Calculations on the reaction HfCl4 → HfCl3* + Cl* at a full inhibitor layer of benzotriazole (bound by benzotriazole + OH* → C6H4N3* + H2O; 4.2 per nm²), less one molecule per cell, on amorphous HfO2 with 6.7 OH per nm² (1.19 nm² cell, gas at 10 Pa) with transition-state theory on rev-vdW-DF2//r2SCAN+rVV10 (remark: not checked against measurements; from a constrained structure, not a true saddle; one patch of a glass that a learned potential made; other bonds change too; the product can fall back, so it assumes a further step that takes 1 s; the top may be a constrained point on the way into the layer; with estimated vibrations) yield a log10 of the site-normalised net rate (s⁻¹) at 150 °C, parallel reactions not considered of -3.7, a log10 of the site-normalised net rate (s⁻¹) at 250 °C, parallel reactions not considered of -5.6 and a log10 of the site-normalised net rate (s⁻¹) at 350 °C, parallel reactions not considered of -6.8.